Calculated properties

Formula  Theory  Transition-state Zr–Cl bond length for the bond being broken [Å]  TS imaginary mode frequency with a frozen slab (absolute value) [cm⁻¹]  net atomic Bader charges summed over the adsorbate in the transition state [e]  ΔE_ZPE‡ for the forward reaction [eV]
reaction ZrCl* → Zr* + Cl* on Si-terminated ZrSi2(021) (axes c < a < b)  rev-vdW-DF2  3.28  127  0.39  -0.01